Computed values

DFT (PBEsol) run on AgIn2SnBi (P3m1) finished: ΔEf = 0.1 eV/atom
DFT (PBEsol) run on TiTaWAl (P4mm) finished: ΔEf = -0.2 eV/atom